Computed values

Compound	Space group	System	Method	Remark	Result
Y4N3S	R-3m	-	r²SCAN	-	shear modulus of elasticity 101 GPa; elastic modulus 246 GPa
MnCoAl2	I4/mmm	-	GGA-PBEsol	-	net magnetic moment μ 0.00 Bohr magnetons per atom
Ti2Rh5Sn	Pbam	-	r²SCAN	-	E_form -0.79 eV per atom
HfNiGe	Pnma	-	r²SCAN	-	compression modulus 172 GPa
KGeSb(0001) surface	P6_3mc	-	r²SCAN	may be polar	surface energy per unit area 0.70 J m-2
SrMnGe2O6	C2/c	-	r2SCAN+U+rVV10	-	ρ_calc 4.93 g/cm^3; energy above the convex hull of competing phases -15 meV/atom
Ta4Cu3(11-20) surface	P6/mmm	-	r²SCAN	-	surface energy per unit area 2.67 J m-2
thorium diarsenide	Pnma	-	r²SCAN	-	E_form -1.22 eV per atom
Sb2F7	P2_1/m	-	r²SCAN	-	ρ_calc 4.47 g/cm^3; energy above the convex hull of competing phases -9 meV/atom; E_coh 3.74 eV per atom
AgCuSiTe3	P2_1/m	-	r2SCAN+rVV10	-	ρ_calc 6.78 g/cm^3; energy above the convex hull of competing phases 156 meV/atom; E_coh 3.22 eV per atom; electronic density of states at the Fermi level N(E_F) 0.41 per eV per atom
Sc2Mg2Ni	I4/mmm	-	r2SCAN+rVV10	-	compression modulus 61 GPa
MgZnNiTi3O9	P3	neutral V(Ti) defect	r2SCAN+U	-	change in net magnetic moment per vacancy 0.00 μB